DFT results

Crystal & Symmetry & Functional & Formation energy [eV/atom] \\
\hline
orthorhombic PbLaCuS₃ & Pnma, orthorhombic & DFT (r2SCAN) & -1.34 \\
hexagonal PtAg₅ & P6̄2m, hexagonal & DFT (r2SCAN) & -0.01 \\
trigonal Li₃GdS₃ & P3̄1m, trigonal & DFT (r2SCAN) & -1.80 \\
orthorhombic NbMoB & Cmcm, orthorhombic & DFT (r2SCAN) & -0.56 \\
MgSn2Sb2 & Cmc21 & r2SCAN+rVV10 & -0.03 \\
NbIn & I4/mmm & r2SCAN+rVV10 & -0.05 \\
orthorhombic Ga₁₅AlMo₈O₄₈ & Fmm2, orthorhombic & r2SCANh & -2.04 \\
orthorhombic Ag₂SnTe₂Se & Cmc2₁, orthorhombic & DFT (r2SCAN) & -0.19 \\
tetragonal Ti₆Al₇ & P4/m, tetragonal & DFT (r2SCAN) & -0.44 \\
orthorhombic LiBa₃Mg & Pmc2₁, orthorhombic & DFT-PBEsol & 0.02 \\
orthorhombic Sr₁₅NiGe₁₆O₄₈ & Imm2, orthorhombic & r2SCANh & -2.38 \\
monoclinic Nb₂Te₂S & P2₁/m, monoclinic & DFT (r2SCAN) & -0.78 \\